First-principles data

compound & symmetry & theory & calculated E$_{gap}$ [eV] \\
\hline
Cs$_{3}$KLi$_{2}$(PO$_{4}$)$_{2}$ & #1 & hybrid DFT (HSE06) & 6.5 \\